compound & space group & system & method & remark & electronic density of states near the Fermi level (within about 0.4 eV) [states/eV per atom] \\
\hline
tin platinum selenide SnPt4Se10 & P-3m1 & substitutional S on the Se site (site 5 of 5), 2.5% S & optB88-vdW & doubtful: differences from other cells or methods may come from unequal k-meshes, smearings or other settings & 0.186 \\
In2Al2N3P & P3m1 & neutral P on the In site (4-fold site), 32-atom cell & HISS & - & 0.025 \\
HfTa2Pt2S10 & P-1 & - & r2SCAN+D3(BJ) & - & 0.286 \\
La-Ir-Pt compound LaIr3Pt2 & P6/mmm & neutral Ir on the Pt site, 36-atom cell & r2SCAN+SOC & - & 0.844 \\